According to r2SCAN+rVV10, ZnAs(010) deposited on Ga$_{2}$AsP(100) [zincblende (110)] has a work of separation of 1.12 J/m^2, a minimum interfacial distance of 2.31 Å and a dipole-induced potential shift at the interface of -0.33 eV.
At the r2SCAN+rVV10 level, P63/mmc VP(10-10) on Pna21 MgSiN2(100) (remark: this method failed a lab check: work of separation) shows a work of separation of 1.24 J/m^2.
According to r2SCAN+rVV10, WTe$_{2}$(001) deposited on AlAs(110) (remark: this method failed a lab check: work of separation) has a work of separation of 0.23 J/m^2.
At the r2SCAN+rVV10 level, Pt3Sn(111) on GeO2(110) (rutile structure) (remark: this method failed a lab check: a work of adhesion's change between two substrates) shows a work of separation of 1.03 J/m^2, an adhesion energy W$_{ad}$ (capped at twice the metal's surface energy) of 1.03 J/m^2 and a contact angle of 113 °.
At the r2SCAN+rVV10 level, BaNiF$_{6}$(10$\bar{1}$0) deposited on t-HfO$_{2}$(001) shows a work of separation of 1.19 J/m^2, a minimum interfacial distance of 1.82 Å and a dipole-induced potential shift at the interface of -0.63 eV.
According to r2SCAN+rVV10, I-42m Cu2CdGeTe4(110) on P-3m1 Hf2N2S(01-11) has a work of separation of 0.64 J/m^2, a minimum interfacial distance of 1.89 Å and a dipole-induced potential shift at the interface of 0.02 eV.
At the r2SCAN+rVV10 level, SrMnO$_{3}$(111) deposited on Sr$_{3}$P$_{2}$O$_{8}$(0001) shows a work of separation of 1.25 J/m^2, a minimum interfacial distance of 2.50 Å and a dipole-induced potential shift at the interface of 0.86 eV.
At the r2SCAN+rVV10 level, Ag(111) on Ti$_{5}$Si$_{3}$(10$\bar{1}$0) shows a work of separation of 2.39 J/m^2, an adhesion energy W$_{ad}$ (capped at twice the metal's surface energy) of 2.39 J/m^2, a contact angle of 22 ° and an equilibrium interface separation d$_{eq}$ of 2.03 Å.
According to r2SCAN+rVV10, Pnnm RuAs2(001) on P63mc ZnO(10-10) has a work of separation of 1.68 J/m^2, a minimum interfacial distance of 1.97 Å and a dipole-induced potential shift at the interface of 0.27 eV.
According to r2SCAN+rVV10, ZrTe$_{3}$(001) deposited on PbZrO$_{3}$(001) (remark: this method failed a lab check: work of separation) has a work of separation of 0.45 J/m^2.
At the r2SCAN+rVV10 level, Pt(001) on MgWO$_{4}$(010) (remark: this method failed a lab check: a work of adhesion's change between two substrates) shows a work of separation of 0.75 J/m^2, an adhesion energy W$_{ad}$ (capped at twice the metal's surface energy) of 0.75 J/m^2 and a contact angle of 134 °.
According to r2SCAN+rVV10, HfSe$_{3}$(001) deposited on Lu$_{2}$O$_{3}$(110) has a work of separation of 0.56 J/m^2, a minimum interfacial distance of 2.96 Å and a dipole-induced potential shift at the interface of 0.16 eV.
At the r2SCAN+rVV10 level, Im-3m Nb(110) on F-43m TiCoSb(110) (remark: this method failed a lab check: work of separation) shows a work of separation of 3.61 J/m^2.
According to r2SCAN+rVV10, W(110) on Ta-terminated Ta$_{2}$B(001) has a work of separation of 5.79 J/m^2, an adhesion energy W$_{ad}$ (capped at twice the metal's surface energy) of 5.79 J/m^2, a contact angle of 61 ° and an equilibrium interface separation d$_{eq}$ of 2.31 Å.
According to r2SCAN+rVV10, Zn(0001) deposited on CaSb$_{2}$O$_{6}$(10$\bar{1}$1) (remark: this method failed a lab check: work of separation) has a work of separation of 0.90 J/m^2.
At the r2SCAN+rVV10 level, ThOS(001) deposited on CdZnTe$_{2}$(001) [zincblende (100)] shows a work of separation of 0.35 J/m^2, a minimum interfacial distance of 2.44 Å and a dipole-induced potential shift at the interface of -0.29 eV.